When PbSnSTe (space group R3m) is calculated with r2SCAN, the formation enthalpy is -0.45 eV per atom. We ran PBE on Ta2CuAgS4 (space group P3m1) ((1+1) SL) and found that its formation enthalpy is -0.74 eV per atom.